{"compound": "Fe7Pd9", "space_group": "I4/mmm", "method": "r²SCAN", "remark": "not the ground state", "lattice constant a [Å]": 8.030, "lattice parameter c [Å]": 6.987, "mass per unit volume [g/cc]": 9.942, "mean nearest-neighbour (NN) spacing [Å]": 2.605}
{"compound": "orthorhombic Ti3Co5Al4", "space_group": "Pmm2", "method": "GGA-PBEsol", "lattice constant a [Å]": 2.859, "cell length b [Å]": 4.070, "lattice parameter c [Å]": 13.07, "mass per unit volume [g/cc]": 5.961, "mean nearest-neighbour (NN) spacing [Å]": 2.478, "shortest Al nearest-neighbour distance [Å]": 2.444}
{"compound": "trigonal PbMoF6", "space_group": "P312", "system": "+1.5% uniaxial strain along [0001]", "method": "HSE", "lattice constant a [Å]": 5.454, "lattice parameter c [Å]": 5.472, "mass per unit volume [g/cc]": 4.914, "mean nearest-neighbour (NN) spacing [Å]": 2.024, "shortest F nearest-neighbour distance [Å]": 1.959, "d_max from F to its first coordination shell [Å]": 1.959}
{"compound": "orthorhombic Cr6FeCoB4", "space_group": "Amm2", "system": "-0.8% biaxial strain in the (001) plane", "method": "r²SCAN", "lattice constant a [Å]": 4.148, "cell length b [Å]": 7.046, "lattice parameter c [Å]": 7.273, "mass per unit volume [g/cc]": 7.343, "mean nearest-neighbour (NN) spacing [Å]": 2.123, "shortest B nearest-neighbour distance [Å]": 2.047}
{"compound": "monoclinic ZnInGeAs3", "space_group": "Cm", "system": "-3% biaxial strain in the (001) plane", "method": "r²SCAN", "lattice constant a [Å]": 13.18, "cell length b [Å]": 3.978, "lattice parameter c [Å]": 5.948, "mass per unit volume [g/cc]": 5.606, "mean nearest-neighbour (NN) spacing [Å]": 2.435, "shortest In nearest-neighbour distance [Å]": 2.589}
{"compound": "tetragonal CHN", "system": "at 1 GPa", "method": "HSE06+D3", "lattice constant a [Å]": 4.192, "lattice parameter c [Å]": 4.218, "mass per unit volume [g/cc]": 1.211, "mean nearest-neighbour (NN) spacing [Å]": 1.105, "shortest C nearest-neighbour distance [Å]": 1.083, "d_max from C to its first coordination shell [Å]": 1.149, "observed": "CHN (phase I (tetragonal, high-temperature), I4mm) at ambient pressure: a = 4.63, c = 4.34 Å (diffraction)"}
{"compound": "trigonal Sr2LaFe3O9", "space_group": "P-3m1", "system": "-1% biaxial strain in the (0001) plane", "method": "r²SCAN", "lattice constant a [Å]": 5.395, "lattice parameter c [Å]": 6.705, "mass per unit volume [g/cc]": 6.148, "mean nearest-neighbour (NN) spacing [Å]": 2.068, "shortest Fe nearest-neighbour distance [Å]": 1.907, "d_max from Fe to its first coordination shell [Å]": 1.924}
{"compound": "monoclinic MgIn2Se2Te2", "space_group": "C2", "system": "-3.6% biaxial strain in the (001) plane", "method": "HSE", "lattice constant a [Å]": 8.266, "cell length b [Å]": 11.59, "lattice parameter c [Å]": 6.129, "mass per unit volume [g/cc]": 5.071, "mean nearest-neighbour (NN) spacing [Å]": 2.628, "shortest Se nearest-neighbour distance [Å]": 2.563}
{"compound": "cubic Mo15Co", "space_group": "Pm-3m", "system": "-0.75% uniaxial strain along [111]", "method": "GGA-PBEsol", "lattice constant a [Å]": 6.220, "mass per unit volume [g/cc]": 10.34, "mean nearest-neighbour (NN) spacing [Å]": 2.675, "shortest Co nearest-neighbour distance [Å]": 2.676, "d_max from Co to its first coordination shell [Å]": 2.700, "average transverse strain [%]": 0.244}
{"compound": "tetragonal Ni12AlSi3", "space_group": "P4/mmm", "system": "+1.5% uniaxial strain along [001]", "method": "r²SCAN", "lattice constant a [Å]": 3.461, "lattice parameter c [Å]": 14.13, "mass per unit volume [g/cc]": 8.002, "mean nearest-neighbour (NN) spacing [Å]": 2.440, "shortest Al nearest-neighbour distance [Å]": 2.447, "d_max from Al to its first coordination shell [Å]": 2.520}
{"compound": "TiW2Mn", "space_group": "P4/nmm", "system": "-1.2% biaxial strain in the (001) plane", "method": "r²SCAN", "lattice constant a [Å]": 4.293, "lattice parameter c [Å]": 6.240, "mass per unit volume [g/cc]": 13.59, "mean nearest-neighbour (NN) spacing [Å]": 2.617, "shortest W nearest-neighbour distance [Å]": 2.624, "d_max from W to its first coordination shell [Å]": 3.298}
{"compound": "trigonal MgMoF6", "space_group": "P-31c", "system": "-0.8% biaxial strain in the (0001) plane", "method": "HSE", "lattice constant a [Å]": 5.028, "lattice parameter c [Å]": 9.548, "mass per unit volume [g/cc]": 3.722, "mean nearest-neighbour (NN) spacing [Å]": 1.958, "shortest F nearest-neighbour distance [Å]": 1.953, "d_max from F to its first coordination shell [Å]": 1.998}